DFT results

According to rev-vdW-DF2, Hacac* → acac* + H* on the Pt(111) surface (Hacac: acetylacetone (enol), acac: acetylacetonate) has an O–H distance in the transition state, breaking bond of 1.31 Å, a rigid-slab imaginary frequency at the first-order saddle point, given as a positive number of 686 cm^-1, a Bader charge on the adsorbate in the transition state (net) of 0.16 e and a ZPE correction to the forward barrier of -0.19 eV.
According to rev-vdW-DF2, the reaction Hacac* → acac* + H* on Al/Sc-terminated Al3Sc(111) (Hacac: acetylacetone (enol), acac: acetylacetonate) has an O–H distance in the transition state, breaking bond of 1.30 Å, a rigid-slab imaginary frequency at the first-order saddle point, given as a positive number of 1363 cm^-1, a Bader charge on the adsorbate in the transition state (net) of -2.28 e and a ZPE correction to the forward barrier of -0.18 eV.
At the rev-vdW-DF2 level, the reaction CH2OH* → HCHO* + H* on Al-terminated θ-CuAl2(001) shows an O–H distance in the transition state, breaking bond of 1.29 Å, a rigid-slab imaginary frequency at the first-order saddle point, given as a positive number of 1241 cm^-1, a Bader charge on the adsorbate in the transition state (net) of -1.54 e and a ZPE correction to the forward barrier of -0.17 eV.
According to rev-vdW-DF2, the surface reaction CH₃CH(CH₃)OH_ads → CH₃CH(CH₃)O_ads + H_ads on single-crystal W(110) has an O–H distance in the transition state, breaking bond of 1.20 Å, a rigid-slab imaginary frequency at the first-order saddle point, given as a positive number of 1235 cm^-1, a Bader charge on the adsorbate in the transition state (net) of -0.34 e and a ZPE correction to the forward barrier of -0.17 eV.
At the rev-vdW-DF2 level, COH_ads → CO_ads + H_ads on silicon-terminated TaSi₂(10-12) shows an O–H distance in the transition state, breaking bond of 1.29 Å, a rigid-slab imaginary frequency at the first-order saddle point, given as a positive number of 1283 cm^-1, a Bader charge on the adsorbate in the transition state (net) of -1.56 e and a ZPE correction to the forward barrier of -0.16 eV.
According to rev-vdW-DF2, dissociation of adsorbed WO(OH)Cl₂ into WO₂Cl₂* and H* on Si-terminated t-WSi₂(112) (tetragonal) has an O–H distance in the transition state, breaking bond of 1.33 Å, a rigid-slab imaginary frequency at the first-order saddle point, given as a positive number of 1376 cm^-1, a Bader charge on the adsorbate in the transition state (net) of -1.81 e and a ZPE correction to the forward barrier of -0.18 eV.
According to rev-vdW-DF2, the decomposition of chemisorbed or physisorbed COH to surface-bound CO and H on Co/Si-terminated CoSi₂(110) has an O–H distance in the transition state, breaking bond of 1.14 Å, a rigid-slab imaginary frequency at the first-order saddle point, given as a positive number of 563 cm^-1, a Bader charge on the adsorbate in the transition state (net) of -0.34 e and a ZPE correction to the forward barrier of -0.18 eV.
According to rev-vdW-DF2, H₂O* dissociation to OH* and H* on the Ru(0001) surface with 1.9 preadsorbed EtCp ligands per nm² (1.59 nm² cell) has an O–H distance in the transition state, breaking bond of 1.42 Å, a rigid-slab imaginary frequency at the first-order saddle point, given as a positive number of 1130 cm^-1, a Bader charge on the adsorbate in the transition state (net) of -0.40 e and a ZPE correction to the forward barrier of -0.19 eV.
According to rev-vdW-DF2, the reaction COH* → CO* + H* on Al/Co-terminated CoAl(110) has an O–H distance in the transition state, breaking bond of 1.29 Å, a rigid-slab imaginary frequency at the first-order saddle point, given as a positive number of 1579 cm^-1, a Bader charge on the adsorbate in the transition state (net) of -0.69 e and a ZPE correction to the forward barrier of -0.20 eV.
According to rev-vdW-DF2, the decomposition of chemisorbed or physisorbed COH to surface-bound CO and H on N/Ti-terminated TiN(100) has an O–H distance in the transition state, breaking bond of 1.25 Å, a rigid-slab imaginary frequency at the first-order saddle point, given as a positive number of 1347 cm^-1, a Bader charge on the adsorbate in the transition state (net) of -0.09 e and a ZPE correction to the forward barrier of -0.12 eV.
At the rev-vdW-DF2 level, the surface reaction H₂O_ads → OH_ads + H_ads on single-crystal Co(0001) shows an O–H distance in the transition state, breaking bond of 1.33 Å, a rigid-slab imaginary frequency at the first-order saddle point, given as a positive number of 1299 cm^-1, a Bader charge on the adsorbate in the transition state (net) of -0.37 e and a ZPE correction to the forward barrier of -0.20 eV.
According to rev-vdW-DF2, the surface reaction HCOOH_ads → HCOO_ads + H_ads on single-crystal Rh(211) has an O–H distance in the transition state, breaking bond of 1.40 Å, a rigid-slab imaginary frequency at the first-order saddle point, given as a positive number of 788 cm^-1, a Bader charge on the adsorbate in the transition state (net) of -0.30 e and a ZPE correction to the forward barrier of -0.20 eV.
According to rev-vdW-DF2, the surface reaction CH₂C(CH)OH_ads → CH₂C(CH)O_ads + H_ads on single-crystal Cu(111) has an O–H distance in the transition state, breaking bond of 1.50 Å, a rigid-slab imaginary frequency at the first-order saddle point, given as a positive number of 1084 cm^-1, a Bader charge on the adsorbate in the transition state (net) of -0.81 e and a ZPE correction to the forward barrier of -0.22 eV.
According to rev-vdW-DF2, the surface reaction CH₃OH_ads → CH₃O_ads + H_ads on single-crystal Ni(111) has an O–H distance in the transition state, breaking bond of 1.31 Å, a rigid-slab imaginary frequency at the first-order saddle point, given as a positive number of 1272 cm^-1, a Bader charge on the adsorbate in the transition state (net) of -0.29 e and a ZPE correction to the forward barrier of -0.22 eV.
According to rev-vdW-DF2, OH* + * → H* + O* on Al-terminated Al₃Ti(110), with * a surface site has an O–H distance in the transition state, breaking bond of 1.34 Å, a rigid-slab imaginary frequency at the first-order saddle point, given as a positive number of 1394 cm^-1, a Bader charge on the adsorbate in the transition state (net) of -1.50 e and a ZPE correction to the forward barrier of -0.18 eV.
At the rev-vdW-DF2 level, the reaction H2O* + O* → 2 OH* on Si-terminated C54-TiSi2(111) shows an O–H distance in the transition state, breaking bond of 1.15 Å, a d_TS(H-O), forming bond of 1.29 Å, a rigid-slab imaginary frequency at the first-order saddle point, given as a positive number of 408 cm^-1, a Bader charge on the adsorbate in the transition state (net) of -1.56 e and a ZPE correction to the forward barrier of -0.08 eV.
According to rev-vdW-DF2, the elementary step CH₃CH₂OH* → CH₃CH₂O* + H* on F-covered Ir(111) with 11.6 preadsorbed F atoms per nm² (1.03 nm² cell) has an O–H distance in the transition state, breaking bond of 1.44 Å, a rigid-slab imaginary frequency at the first-order saddle point, given as a positive number of 1106 cm^-1, a Bader charge on the adsorbate in the transition state (net) of 0.17 e and a ZPE correction to the forward barrier of -0.22 eV.
At the rev-vdW-DF2 level, the surface reaction CH₃OH* → CH₃O* + H* on the Ni-terminated δ-Ni₂Si(100) surface (axes b < a < c) shows an O–H distance in the transition state, breaking bond of 1.41 Å, a rigid-slab imaginary frequency at the first-order saddle point, given as a positive number of 850 cm^-1, a Bader charge on the adsorbate in the transition state (net) of -0.46 e and a ZPE correction to the forward barrier of -0.20 eV.
At the rev-vdW-DF2 level, MoO(OH)Br₂* dissociation to MoO₂Br₂* + H* over the hexagonal MoSi₂(10-11) surface with Si termination shows an O–H distance in the transition state, breaking bond of 1.36 Å, a rigid-slab imaginary frequency at the first-order saddle point, given as a positive number of 1380 cm^-1, a Bader charge on the adsorbate in the transition state (net) of -2.24 e and a ZPE correction to the forward barrier of -0.18 eV.
According to rev-vdW-DF2, the NiAl(110) surface reaction H₂O(ad) + O(ad) → 2 OH(ad) (Al/Ni termination) has an O–H distance in the transition state, breaking bond of 1.24 Å, a d_TS(H-O), forming bond of 1.26 Å, a rigid-slab imaginary frequency at the first-order saddle point, given as a positive number of 1043 cm^-1, a Bader charge on the adsorbate in the transition state (net) of -1.64 e and a ZPE correction to the forward barrier of -0.13 eV.
According to rev-vdW-DF2, the reaction HCOOH* + Br* → HCOO* + HBr* on Mo(321) has an O–H distance in the transition state, breaking bond of 4.14 Å, a d_TS(H-Br), forming bond of 1.45 Å, a rigid-slab imaginary frequency at the first-order saddle point, given as a positive number of 111 cm^-1, a Bader charge on the adsorbate in the transition state (net) of -0.70 e and a ZPE correction to the forward barrier of -0.11 eV.
According to rev-vdW-DF2, H₂O* + I* → HI* + OH* on Si-terminated Mo₃Si(110) has an O–H distance in the transition state, breaking bond of 1.65 Å, a d_TS(H-I), forming bond of 1.70 Å, a rigid-slab imaginary frequency at the first-order saddle point, given as a positive number of 87 cm^-1, a Bader charge on the adsorbate in the transition state (net) of -0.68 e and a ZPE correction to the forward barrier of -0.15 eV.
At the rev-vdW-DF2 level, the reaction H₂O* → OH* + H* on Ru/Si-terminated CsCl-type RuSi(110) shows an O–H distance in the transition state, breaking bond of 1.31 Å, a rigid-slab imaginary frequency at the first-order saddle point, given as a positive number of 1293 cm^-1, a Bader charge on the adsorbate in the transition state (net) of -0.42 e and a ZPE correction to the forward barrier of -0.17 eV.
At the rev-vdW-DF2 level, the reaction Mo(OH)N* → MoON* + H* on Mo/N-terminated β-Mo2N(001) shows an O–H distance in the transition state, breaking bond of 1.34 Å, a rigid-slab imaginary frequency at the first-order saddle point, given as a positive number of 1487 cm^-1, a Bader charge on the adsorbate in the transition state (net) of -1.04 e and a ZPE correction to the forward barrier of -0.19 eV.